First-principles data

bare NiAl (110) substrate, Cl atom (bonded to W) of intact adsorbed WCl6, coverage 1.08 per nm²
functional: r2SCAN+rVV10
remark: partly dissociated, with a bond stretched by over 18%; may be in another magnetic state; at best metastable, as a reacted form is lower
bond distance R(Cl–W): 2.33 Å
vertical position with respect to the top non-H surface atom prior to adsorption: 4.5 Å

reaction in which peracetic acid oxidizes the Si–Sn bond of the SiGeSn model cluster SiH3–SnH3 in water, 3 further explicit waters, etchant at 1 mol/L, multistep oxidation
functional: ωB97M-V/SMD//B3LYP-D4
remark: this method missed its lab check; no saddle was found, so a constrained structure stands in for it
electronic energy of the Si–O bond-forming first transition state with respect to the separated reactants: 40.3 kJ/mol

clean Si(001)-2×1, band of the Si-H stretch of SiH bonded to Ge and two Si (one mode per cell) at the reacting site after the step Ge2H6(g) → Ge2H5* + H* (at the two atoms of one dimer (bare Si and bare Ge)), 2.4 nm² cell
functional: r2SCAN+rVV10
remark: the product may have lower forms
ν̃_harm: 2155 cm-1
anharmonic vibrational frequency in the Morse approximation: 2075 cm-1
harmonic frequency of the deuterated isotopologue (D replacing H): 1550 cm-1

monoclinic InGaZnO4 (indium gallium zinc oxide) (P2/m, no. 10), Li_Zn-Al_Ga complex, with its cations ordered, net spin 1 μB at charge 0 and 0 μB at charge -1
functional: HSE06 + one-dimensional multiphonon theory
remark: the pair isn't bound at some charges; the carrier changes its orbital on the way; such values missed their lab check badly, and real capture can be far faster
direct multiphonon electron capture cross-section at 300 K, charge state 0: 2.1e-20 cm²
direct multiphonon electron capture cross-section at 150 K, charge state 0: 2.3e-21 cm²
direct multiphonon electron capture cross-section at 450 K, charge state 0: 1.2e-19 cm²
direct multiphonon rate coefficient for electron capture at T = 300 K into the defect with initial charge q = 0: 5e-13 cm³/s
Ea of the electron capture cross section around 300 K, defect initially in charge state 0: 0.11 eV

bare Ge(100) slab with p(2×2) dimer buckling, surface Ge atom (bonded to 3 Ge, and to Zr of the adsorbate; 0.3 Å below the adsorbate-free surface's top heavy atom) beside intact adsorbed ZrCl4, coverage 0.78 per nm²
functional: PBEsol ΔSCF on r2SCAN+rVV10 geometries
remark: its lab check passed, but had no case like this; a 3p hole stands in for the 3d one
Ge 3d5/2 BE (vs. E_vac of the adsorbate-free surface, one-point calibration to experiment): 33.54 eV
Ge 3d5/2 relative binding energy (substrate line set to zero): -0.29 eV

zircon-type hafnium(IV) silicate, Y_Hf-F_O complex, charge +1, spin 1/2, about Cs symmetry, nucleus: Hf with 8 O at 2.04 to 2.27 Å, 2.27 Å from the atom with the most spin
functional: DD-PBE0 on HSE06 geometries
atomic spin population (Voronoi partitioning): -0.009 electrons

the aqueous cleavage of the Si-C bond of Si(OSiH3)(OH)2-CH3 (a cluster model of a low-k organosilicate) by HF with H3O⁺, 3 further explicit waters, etchant at 1 mol/L, its parts already together, associative path
functional: r2SCAN-D4/SMD//B3LYP-D4
remark: this method missed its lab check
ΔGRC relative to isolated reactants (T = 25 °C): 22.7 kJ/mol
Gibbs energy of activation for TS1 measured from the separated reactants (Si-F formation and H transfer, 25 °C): 51.2 kJ/mol
free energy of the adduct intermediate relative to the isolated reactants at 25 °C: 27.4 kJ/mol
second transition-state free energy at 25 °C for silicon–carbon bond cleavage with 2 hydrogen transfers, referenced to infinitely separated reactants: 147.0 kJ/mol
ΔGPC relative to isolated reactants (T = 25 °C): -85.9 kJ/mol

β-trisilicon tetranitride, vanadium incorporated on the Si sublattice, charge -2, spin 3/2, about Cs symmetry, nucleus: Si with 4 N at 1.65 to 1.77 Å, 3.0 Å from the atom with the most spin, mean of 2 alike
functional: HSE06
remark: the isotropic part lacks core polarization
²⁹Si isotropic hyperfine coupling constant: -9.83 MHz
²⁹Si anisotropic hyperfine parameter b (with A∥ = a + 2b): -0.76 MHz

fluorine-terminated m-HfO2(001) with a bridging F density of 7.6 nm⁻², F atom (in C4F5; bonded to C, and to Hf of the surface) of reacted hexafluorobutadiene (split into C4F5 (on Hf and O) and F (on Hf)), coverage 0.95 per nm²
functional: r2SCAN on r2SCAN+rVV10 geometries
remark: one of several forms of this termination; the surface is metastable, as it has a lower form; other products may be lower
atoms-in-molecules (AIM) charge on F in the ground state: -0.66 e
Bader atomic charge q(F) in the core-hole final state, hole charge counted: 0.03 e
ΔN_Bader of the adsorbate (core-hole state minus ground state, overestimates charge transfer): 0.14

gas-phase ion-pair formation e⁻ + BH(NMe2) → BH⁻ + NMe2⁺ (rearranged) + e⁻
functional: PBE0-D3(BJ)//ωB97X-D3(BJ)
remark: not checked against measurements
thermochemical onset at 0 K: 10.40 eV

α-cristobalite SiO2(101) with 4.9 single silanols per nm², reaction Mg-O-H* + SiCl4 → Mg-O-SiCl3* + HCl (next cycle's ligand exchange; following O-H* + MgCp2 → O-Mg(C5H5)* + CpH and then O-Mg(C5H5)* + H2O → O-Mg(OH)* + CpH; the grafted Mg is bonded to two O and one OH of the surface), 1.63 nm² cell
functional: rev-vdW-DF2//r2SCAN+rVV10
remark: not checked against measurements; the starting surface has a lower form
ΔE_ads of the pre-reaction complex (negative when bound): -1.29 eV
overall reaction energy ΔE (isolated reactants → isolated products): -0.64 eV
E(separated products) − E(separated reactants) at the best site found: -0.83 eV
reaction energy ΔE from non-interacting reactants to adsorbed products, desorption not included: -1.07 eV
energy change on desorption of the product molecule (adsorbed → gas): 0.43 eV

isolated neutral Lu–Lu atom pair, lowest electronic state found, classical scattering by the repulsive part of the potential, by centre-of-mass energy
functional: scalar-relativistic CCSD(T)
remark: not checked against measurements
elastic momentum-transfer cross section Qm at 100 eV: 5.08 Å²

gaseous CrCp(NH2), name: amido(cyclopentadienyl)chromium
functional: ωB97X-D3(BJ)
vibrational zero-point energy: 2.954 eV

AlAs (aluminium arsenide), H_i-Si_Al complex, charge 0, atom: As with 1 Si at 2.39 Å and 3 Al at 2.47 Å, 2.4 Å from the defect
functional: r2SCAN ΔSCF
remark: such values missed their lab check; one k-point can split like atoms by about 0.3 eV
ΔEB(As 3d) relative to the perfect crystal: 0.24 eV
initial-state term of ΔEB(As 3d) (defective minus perfect crystal): 0.32 eV
core-hole screening component of the arsenic 3d XPS chemical shift vs. the defect-free crystal: -0.08 eV

cyclo[C(CH2CH3)(SiH2)CHCHCHCH]* → EtCp* + SiH2* on Co/Si-terminated CoSi2(110)
functional: rev-vdW-DF2
C–Si distance in the transition state, breaking bond: 2.38 Å
magnitude of the imaginary frequency at the transition state in the rigid-slab approximation: 107 cm-1
total net Bader charge of the adsorbed species in the TS geometry: 0.03 e
zero-point energy correction to the forward activation energy: -0.04 eV

amorphous La2Hf2O7, reaction La-O + H2O → La-OH + H-O of one molecule with one La-O bond, at one 2.5 Å bond picked for a low product, with the attacked La bonded to 7 O, and the leaving O to 2 Hf and 1 La at angles of 105° and 108° to the bond
functional: rev-vdW-DF2 on r2SCAN+rVV10 geometries
remark: not checked against measurements; a learned potential made the glass; other bonds change too; the search is unsure in glasses with a metal; the energy may include a settling of the glass
energy of the molecular precursor state relative to the gas-phase molecule plus the empty glass: -0.11 eV

Ti-for-Mo substitution at the CSL interface of tetragonal MoSi2(110) and WC-type TaN(0001) (Ta-terminated), one solute atom per 0.71 nm², matched at 4:9 surface cells, rotated by 0.1°, TaN strained by 2.8% and 2.5%
functional: PBEsol
remark: not checked against measurements; an idealized interface, with no sites tried inside the TaN
segregation energy at the most stable site, relative to a substitutional site in bulk MoSi2 (negative = favorable segregation): -0.41 eV

[Ce(NCS)(H2O)7]2+ in water, dodecahedral, doublet, ligand bound by 1 N; ligand, in any protonation state: thiocyanate
functional: ωB97M-V/SMD//B3LYP-D4 with 12 explicit outer waters
net IAO charge on the outer-sphere waters: 0.49 e

A-type lanthanum sesquioxide, Cu_La, net spin 0 μB at charge 0 and 1 μB at charge -1
functional: HISS
remark: it has rearranged away from the named sites; the host also self-traps holes; such values missed their lab check
vertical emission energy for radiative capture of a hole by the defect in charge state -1: 0.43 eV
E_opt (vertical), hole photoionization to the valence band from charge 0: 3.21 eV

(100) surface of HfF4, reaction Hf(N2H4)2* + 4 F* → Hf vacancy + HfF4(N2H4)2(g) at a top Hf atom (originally bonded to 6 F), 1.52 nm² cell
functional: rev-vdW-DF2//r2SCAN+rVV10
remark: not checked against measurements
energy cost of releasing the etch product from the surface into the gas phase: 3.63 eV

InAs (F-43m), under a constant hydrostatic pressure of 8 GPa, in tension along [100], other stresses relaxed, stress and strain counted from the hydrostatic state
functional: r²SCAN
strain enthalpy at 15% tensile strain: 104.1 meV/atom
strain enthalpy at 17.5% tensile strain: 144.4 meV/atom

V_N–H complex near the pseudomorphic Al0.25Ga0.75N/GaN(0001) interface, 1.0 Å into the Al0.25Ga0.75N from interface 1, the Ga face, (0001), of GaN against Al0.25Ga0.75N
functional: HISS
remark: one site in one model; a metastable level in HSE06; the same calculation in HSE06 missed its lab check
thermodynamic charge-state transition energy (+1/0) from the valence band top of GaN: 2.60 eV

the reaction N2H4* → 2 NH2* on Ru(0001) precovered with 1.3 cod per nm², 1.59 nm² cell, cod: 1,5-cyclooctadiene
functional: r2SCAN+rVV10//rev-vdW-DF2
remark: the same calculation in rev-vdW-DF2 missed its lab check on clean surfaces' barriers
energy barrier for the surface reaction from the adsorbed initial state: 0.35 eV
Ea,rev (from separately adsorbed products): 2.26 eV

rearranged form of bare monoclinic ZrO2(001), after replacing 5.6 O per nm² by 2 Br each, removal of one surface atom as ZrBr4(g), 1.07 nm² cell
functional: HSE06//r2SCAN+rVV10
remark: not checked against measurements; a rebuilt layer, which a real surface needn't reach; an upper bound
removal energy of the most easily removed site found, with surface species providing any ligands: 1.02 eV